Simulation summary

[r²SCAN] Zr2VZnN [P4/mmm]: Zr 4d projected DOS at the Fermi level (states/eV per Zr atom) = 0.24, V 3d projected DOS at the Fermi level (states/eV per V atom) = 0.19, Zn 3d projected DOS at the Fermi level (states/eV per Zn atom) = 0.007, N 2p projected DOS at the Fermi level (states/eV per N atom) = 0.010
[r²SCAN] ZrW₄Mo₅ [P4/mmm, tetragonal]: Zr 4d projected DOS at the Fermi level (states/eV per Zr atom) = 0.33, W 5d projected DOS at the Fermi level (states/eV per W atom) = 0.21, Mo 4d projected DOS at the Fermi level (states/eV per Mo atom) = 0.50
[r²SCAN] CaYAu₄Zn₂ [P4/mmm, tetragonal]: Ca 3d projected DOS at the Fermi level (states/eV per Ca atom) = 0.42, Y 4d projected DOS at the Fermi level (states/eV per Y atom) = 0.85, Au 5d projected DOS at the Fermi level (states/eV per Au atom) = 0.056, Zn 3d projected DOS at the Fermi level (states/eV per Zn atom) = 0.004
[r²SCAN] Li₂MgHg₃ [P4/mmm, tetragonal]: Hg 5d projected DOS at the Fermi level (states/eV per Hg atom) = 0.008
[r²SCAN] La₆CoGa₂ [P6̄2m, hexagonal]: La 5d projected DOS at the Fermi level (states/eV per La atom) = 1.24, La 4f projected DOS at the Fermi level (states/eV per La atom) = 0.14, Co 3d projected DOS at the Fermi level (states/eV per Co atom) = 0.73, Ga 4s projected DOS at the Fermi level (states/eV per Ga atom) = 0.034, Ga 4p projected DOS at the Fermi level (states/eV per Ga atom) = 0.56
[r²SCAN] Ni₂Cu₃Zn₄ [C2/m, monoclinic]: Ni 3d projected DOS at the Fermi level (states/eV per Ni atom) = 0.42, Cu 3d projected DOS at the Fermi level (states/eV per Cu atom) = 0.072, Zn 3d projected DOS at the Fermi level (states/eV per Zn atom) = 0.008
[r²SCAN] Th₃B₂C₃ [P2/m, monoclinic]: Th 6d projected DOS at the Fermi level (states/eV per Th atom) = 0.26, Th 5f projected DOS at the Fermi level (states/eV per Th atom) = 0.15, B 2p projected DOS at the Fermi level (states/eV per B atom) = 0.18, C 2p projected DOS at the Fermi level (states/eV per C atom) = 0.22
[r²SCAN+U] MgNiCoO₄ [Imma, orthorhombic]: Ni 3d projected DOS at the Fermi level (states/eV per Ni atom) = 0.16, Co 3d projected DOS at the Fermi level (states/eV per Co atom) = 0.029, O 2p projected DOS at the Fermi level (states/eV per O atom) = 0.071
[r²SCAN] YHfNi₂ [P4/mmm, tetragonal]: Y 4d projected DOS at the Fermi level (states/eV per Y atom) = 0.93, Hf 5d projected DOS at the Fermi level (states/eV per Hf atom) = 0.78, Ni 3d projected DOS at the Fermi level (states/eV per Ni atom) = 0.52
[r²SCAN] Sr₂Ag₃Au [Fmmm, orthorhombic]: Sr 4d projected DOS at the Fermi level (states/eV per Sr atom) = 0.39, Ag 4d projected DOS at the Fermi level (states/eV per Ag atom) = 0.025, Au 5d projected DOS at the Fermi level (states/eV per Au atom) = 0.037
[r²SCAN] Pd₅ZnP [P4/mmm, tetragonal]: Pd 4d projected DOS at the Fermi level (states/eV per Pd atom) = 0.21, Zn 3d projected DOS at the Fermi level (states/eV per Zn atom) = 0.013, P 3p projected DOS at the Fermi level (states/eV per P atom) = 0.37
[r²SCAN] Ca₃AuGa₃ [C2/m, monoclinic]: Ca 3d projected DOS at the Fermi level (states/eV per Ca atom) = 0.50, Au 5d projected DOS at the Fermi level (states/eV per Au atom) = 0.11, Ga 4s projected DOS at the Fermi level (states/eV per Ga atom) = 0.034, Ga 4p projected DOS at the Fermi level (states/eV per Ga atom) = 0.86